Computed values

- C14 Laves phase Os2Lu, r2SCAN-relaxed structure: GGA-PBEsol Fermi velocity averaged over the Fermi surface 3.35 ×10⁵ m/s
- InNi2Y2 (space group Cmmm, no. 65), r²SCAN meta-GGA geometry, axes labelled b, a, c from longest to shortest: r²SCAN+SOC Fermi velocity averaged over the Fermi surface 5.50 ×10⁵ m/s
- C40 TaSi2 (space group P6222), r2SCAN structure: r²SCAN Fermi velocity averaged over the Fermi surface 5.39 ×10⁵ m/s
- GaHf2 (space group I4/mcm, no. 140), r2SCAN-relaxed structure: r²SCAN+SOC Fermi velocity averaged over the Fermi surface 4.15 ×10⁵ m/s